First-principles data

wurtzite gallium mononitride, N–P defect pair (N_i–P_N) by DFT-HSE06 (remark: P_N–N_i(+5) has rearranged away from the named sites; P_N–N_i(+5) may not be converged; the host may rearrange around P_N–N_i(+5)) => net magnetic moment of the defect with charge +5 0 μ_B
V0.5Pd0.5F3 [C2/c], random alloy by r2SCAN+U => E_mix -14.1 meV atom⁻¹, symmetric Margules parameter W -0.225 eV per shared site, calculated density 4.39 g/cm^3, volume expansion relative to Vegard's rule 1.1 %
La2Ti2O7 [P21], La vacancy, site 2a at 0.23 0.59 0.4 by DFT-HSE06 (remark: further charges may be stable) => (−/3−) level relative to the valence band maximum 1.33 eV, (−/3−) level's depth below the conduction band minimum 3.23 eV
Ca5Al2Sb6 [Pbam], Al vacancy by r2SCAN+rVV10 with HSE06 band edges => (+/0) level relative to the valence band maximum 0.56 eV, (+/0) level's depth below the conduction band minimum 0.07 eV